- trigonal Cs3Cl2Br in No. 164, (10-10) facet, 12.8 Å thin film: HISS calculated lowest direct bandgap 5.091 eV
- monoclinic Hg2Zn3Se3Te2 in No. 8, (010) facet, 6.3 Å thin film: N12-SX calculated lowest direct bandgap 2.071 eV